Computed values

| Compound | System | Functional | Remark | Oxygen 1s ionisation energy referred to the adsorbate-free surface's vacuum level after calibration against a single measured line [eV] | O 1s chemical shift referenced to the substrate's own O 1s line [eV] | O 1s core-level shift excluding final-state screening, relative to the same line of the substrate [eV] | Final-state term of ΔE_B(O 1s) relative to the substrate peak [eV] |
|---|---|---|---|---|---|---|---|
| (101) surface of α-cristobalite SiO2 with a single-silanol density of 4.9 nm⁻² | surface O atom (bonded to H and Si, and to Al of the adsorbate; 0.1 Å above the adsorbate-free surface's top heavy atom) beside intact adsorbed AlMe2F, coverage 0.61 per nm² | r2SCAN ΔSCF on r2SCAN+rVV10 geometries | its lab check passed, but had no case like this | 540.02 | 2.04 | 1.66 | 0.38 |